Computed values

With harmonic transition-state theory on r²SCAN+rVV10//rev-vdW-DF2, we obtain for the step in which adsorbed CHCHCO and adsorbed O react to give adsorbed CCHCO and adsorbed OH on Rh(111) (remark: the same calculation in rev-vdW-DF2 missed its lab check on barriers; the slab's lower magnetic state isn't used) a lg(kf/s⁻¹) at 200 °C, site-normalised, unit coverages of -0.6, a lg(kf/s⁻¹) at 300 °C, site-normalised, unit coverages of 1.8, a lg(kf/s⁻¹) at 400 °C, site-normalised, unit coverages of 3.5 and a log10 of the reverse rate constant in s⁻¹ at 300 °C, per site at unit coverages of 3.2.

With harmonic transition-state theory on rev-vdW-DF2, we obtain for CNC(CH2)NC(a) → CH2CNC(a) + CN(a) on Ru(0001) precovered with 7.9 × 10¹⁴ CH/cm² (surface cell area 1.02 nm²) (remark: this method missed its lab check on clean surfaces' barriers; the layer rearranges into a lower form than its reference; the layer has a lower arrangement that the search missed; counts from the reactant's rearranged layer) a log10 k_fwd (s⁻¹) at 200 °C of 1.2, a log10 k_fwd (s⁻¹) at 300 °C of 3.4, a log10 k_fwd (s⁻¹) at 400 °C of 5.0 and a log10 of the reverse rate constant in s⁻¹ at 300 °C, per site at unit coverages of 3.5.

Calculations on the reaction Mo(N(CH3)2)4* → Mo(CH3NCH2)(N(CH3)2)3* + H* on Mo(110) precovered with 1.7 N(CH3)2 per nm² (surface cell area 1.75 nm²) with harmonic transition-state theory on rev-vdW-DF2 (remark: this method missed its lab check on clean surfaces' barriers; may be too fast, as any rise to the separated fragments isn't counted) yield a log10 k_fwd (s⁻¹) at 200 °C of 10.0, a log10 k_fwd (s⁻¹) at 300 °C of 10.4, a log10 k_fwd (s⁻¹) at 400 °C of 10.7 and a log10 of the reactive sticking probability at 300 °C, assuming no blocking by the layer of 0.0.

With harmonic transition-state theory on r²SCAN+rVV10//rev-vdW-DF2, we obtain for Al(C2H5)3Cl(ads) + Ti(CH3)Cl2(ads) → Al(C2H5)2Cl(ads) + Ti(C2H5)(CH3)Cl2(ads) on Al-terminated γ-TiAl(110) (remark: the same calculation in rev-vdW-DF2 missed its lab check on barriers; the energy of spin polarization is rev-vdW-DF2's; the slab's lower magnetic state isn't used) a lg(kf/s⁻¹) at 200 °C, site-normalised, unit coverages of 8.6, a lg(kf/s⁻¹) at 300 °C, site-normalised, unit coverages of 9.1 and a lg(kf/s⁻¹) at 400 °C, site-normalised, unit coverages of 9.4.

With harmonic transition-state theory on r²SCAN+rVV10//rev-vdW-DF2, we obtain for the reaction Ir(acac)(CO)2* → Ir(CH3C(O)CC(CH3)O)(CO)2* + H* on Ir(111) precovered with 1.2 acac per nm² (1.61 nm² cell, acac: acetylacetonate) (remark: the same calculation in rev-vdW-DF2 missed its lab check on clean surfaces' barriers; may be too fast, as any rise to the separated fragments isn't counted) a log10 k_fwd (s⁻¹) at 200 °C of 5.5, a log10 k_fwd (s⁻¹) at 300 °C of 6.7, a log10 k_fwd (s⁻¹) at 400 °C of 7.5 and a log10 of the reactive sticking probability at 300 °C, assuming no blocking by the layer of 0.0.

With harmonic transition-state theory on optB88-vdW//rev-vdW-DF2, we obtain for H transfer to the surface (Si3H8* → SiH3SiH2SiH2* + H*) on the Si-terminated C54-TiSi2(111) slab with a preadsorbed Si adlayer of 8.8 atoms nm⁻² (surface cell area 1.36 nm²) (remark: the same calculation in rev-vdW-DF2 missed its lab check on clean surfaces' barriers) a log10 k_fwd (s⁻¹) at 200 °C of 3.1, a log10 k_fwd (s⁻¹) at 300 °C of 4.6, a log10 k_fwd (s⁻¹) at 400 °C of 5.7, a log10 of the reverse rate constant in s⁻¹ at 300 °C, per site at unit coverages of 0.7 and a log₁₀ of the surface reaction probability per collision from the gas phase at 300 °C of -6.8.

With harmonic transition-state theory on optB88-vdW//rev-vdW-DF2, we obtain for the Ti(NH2)I2* fragmentation step giving TiI2* + NH2* on a TiN(100) slab with an N/Ti mixed termination (remark: the same calculation in rev-vdW-DF2 missed its lab check on barriers) a log10 k_fwd (s⁻¹) at 200 °C of -1.8, a log10 k_fwd (s⁻¹) at 300 °C of 0.7, a log10 k_fwd (s⁻¹) at 400 °C of 2.5 and a log10 of the reverse rate constant in s⁻¹ at 300 °C, per site at unit coverages of 10.6.

With harmonic transition-state theory on optB88-vdW//rev-vdW-DF2, we obtain for the dissociation of adsorbed SiH2Br into adsorbed SiH2 and Br on Mo/Si-terminated tetragonal MoSi2(110) (remark: the same calculation in rev-vdW-DF2 missed its lab check on barriers) a log10 k_fwd (s⁻¹) at 200 °C of 11.5, a log10 k_fwd (s⁻¹) at 300 °C of 11.8, a log10 k_fwd (s⁻¹) at 400 °C of 11.9 and a log10 of the reverse rate constant in s⁻¹ at 300 °C, per site at unit coverages of 8.0.

With harmonic transition-state theory on optB88-vdW//rev-vdW-DF2, we obtain for the reaction Hdmap* → dmap* + H* on Ni/Si-terminated NiSi(111) (Hdmap: 1-dimethylamino-2-propanol, dmap: 1-dimethylamino-2-propoxide) (remark: the same calculation in rev-vdW-DF2 missed its lab check on barriers) a log10 k_fwd (s⁻¹) at 200 °C of 8.9, a log10 k_fwd (s⁻¹) at 300 °C of 9.4, a log10 k_fwd (s⁻¹) at 400 °C of 9.7, a log10 of the reverse rate constant in s⁻¹ at 300 °C, per site at unit coverages of -3.4 and a log₁₀ of the surface reaction probability per collision from the gas phase at 300 °C of 0.0.

Calculations on AlH(CH3)Cl* → Al(CH3)Cl* + H* on the Al-terminated Al3Ta(110) surface with harmonic transition-state theory on optB88-vdW//rev-vdW-DF2 (remark: the same calculation in rev-vdW-DF2 missed its lab check on barriers) yield a log10 k_fwd (s⁻¹) at 200 °C of 6.8, a log10 k_fwd (s⁻¹) at 300 °C of 8.0, a log10 k_fwd (s⁻¹) at 400 °C of 8.9 and a log₁₀ of the surface reaction probability per collision from the gas phase at 300 °C of 0.0.

Calculations on H2* → 2 H* on Cu(111) with harmonic transition-state theory on optB88-vdW//rev-vdW-DF2 (remark: the same calculation in rev-vdW-DF2 missed its lab check on barriers) yield a log10 k_fwd (s⁻¹) at 200 °C of 3.5, a log10 k_fwd (s⁻¹) at 300 °C of 4.6, a log10 k_fwd (s⁻¹) at 400 °C of 5.3, a log10 of the reverse rate constant in s⁻¹ at 300 °C, per site at unit coverages of 6.0 and a log₁₀ of the surface reaction probability per collision from the gas phase at 300 °C of -6.5.